Within r2SCAN+U, CrVO4 (Pmn21) is found to have a calculated least direct gap of 0.77 eV.
Within r2SCAN, In3O4 (P21/c) is found to have a calculated band gap of 1.08 eV.
TiNbNi2 (P3m1) was studied in r2SCAN (remark: the magnetic order is undecided), where its largest atomic moment equals 0.62 μB, its magnetisation equals 0.33 T, its size of the spin polarisation at Fermi level equals 1 % and its lead of parallel spins over the best other order equals 0.0 meV per magnetic atom.
Within r2SCAN+rVV10, BiGa2O5 (Pc) is found to have a net magnetic moment of 0.00 μB/atom.
LaNbV2Se5 (Cmcm) was studied in r2SCAN+rVV10, where its formation energy equals -1.25 eV/atom.
Sn2Sb2Se5 (P-3m1) was studied in optB86b-vdW, where its net magnetic moment equals 0.00 μB/atom.
Within r2SCAN, Ca3Ag4Au3 (P21/m) is found to have a formation energy of -0.52 eV/atom.
Within r2SCAN+U, PdTiO2 (I-4) is found to have a formation energy of -2.06 eV/atom.
Co2B2O3Se3 (P-1) was studied in r2SCAN+rVV10, where its density equals 4.80 g/cm³, its energy above competing phases equals 84 meV/atom, its cohesive energy equals 5.31 eV/atom and its states at Fermi level equals 0.23 per eV per atom.
Within r2SCAN+rVV10, Au5Ge2As3 (I4/mmm) is found to have a density of 11.75 g/cm³, an energy above competing phases of 200 meV/atom, a cohesive energy of 3.51 eV/atom and a states at Fermi level of 0.41 per eV per atom.
Within HSE06+D3, MgGe(OH)6 (P-1) is found to have a volume of 7.2 Å³/atom.
La2Ni2Se5 (Cmc21) was studied in r2SCAN+rVV10, where its formation energy equals -1.39 eV/atom.